Computed values

According to DFT-r2SCAN, the Va_{Sr}× defect in double perovskite MoZnSr₂O₆ in I4/m, #87 (simulation box of 30 atoms) has a theoretical gap between filled and empty levels of 0.000 eV.
According to vdW-DF2, the Va_{Ge}× defect (site 1 of 8) in SiGe in Pm, #6 (simulation box of 32 atoms) has a theoretical gap between filled and empty levels of 0.000 eV.
At the DFT-PBE level, Ga₃In₃As₅Sb in Pm, #6 shows a theoretical gap between filled and empty levels of 0.000 eV.
At the PBE0 level, Nb₂Ta₂Y₄O₁₅N in P1, #1 shows a theoretical gap between filled and empty levels of 3.109 eV and a largest spin moment on one atom of 0.581 μB.
At the DFT-HSE06 level, Bi3Te2S in P-3m1 (remark: doubtful: the step to a band edge, which was taken from another method's bands, may not hold here) shows a theoretical gap between filled and empty levels of 0.082 eV.
At the DFT-PBEsol level, the Mn_{Zn} defect in PtZnF₆ in R-3, #148 (site fraction 1/4) shows a theoretical gap between filled and empty levels of 0.605 eV.
According to DFT-HSE06, a neutral Si vacancy (site 1 of 8) in Si4CGe3 in Pm (32-atom cell) has a theoretical gap between filled and empty levels of 0.124 eV.
At the DFT-PBE level, a neutral As interstitial in Ga3AlAs4 in P1 (32-atom cell) shows a theoretical gap between filled and empty levels of 0.000 eV.
At the DFT (LDA) level, a neutral H interstitial in ZnGeN2 in P3m1 (36-atom cell) shows a theoretical gap between filled and empty levels of 0.000 eV.
At the DFT-PBEsol level, the O_{N} defect (site 2 of 4) in AlGa₅N₄As₂ in P3m1, #156 (site fraction 1/12) shows a theoretical gap between filled and empty levels of 0.000 eV.
According to DFT (LDA), Sb2Te3 in R-3m has a theoretical gap between filled and empty levels of 0.129 eV.
According to DFT-HSE06, the Va_{K}× defect in V₂MnK₂O₇ in P-42₁m, #113 (simulation box of 24 atoms) has a theoretical gap between filled and empty levels of 1.666 eV, a net spin moment of the cell of 9 μB and a largest spin moment on one atom of 4.407 μB.
According to vdW-DF-cx, the Br_{S} defect (site 2 of 3) in MoWS₃Te in P3m1, #156 (+3% biaxial strain in the (0001) plane (indexed on the ordered cell), 1 in 12) has a theoretical gap between filled and empty levels of 0.000 eV.
At the DFT (LDA) level, Bi₂TeSe in P3m1, #156 shows a theoretical gap between filled and empty levels of 0.073 eV.
According to DFT-PBE, ZnCdO₂ in P3m1, #156 has a theoretical gap between filled and empty levels of 0.034 eV.
According to r2SCANh, the Va_{Ge}× defect (site 1 of 2) in ScGe₂NbO₈ in I-4, #82 (simulation box of 24 atoms) has a theoretical gap between filled and empty levels of 1.690 eV, a net spin moment of the cell of 4 μB and a largest spin moment on one atom of 0.693 μB.